Simulation summary

Ga3AlP4 (space group P3m1), +2% uniaxial strain along [0001], other dimensions held
functional: LDA
harmonic average of the effective mass of holes over crystal directions: 0.266 mₑ
total energy per atom referenced to zero strain: 4.660 meV per atom
applied uniaxial stress (σ > 0 for tension): 3.672 GPa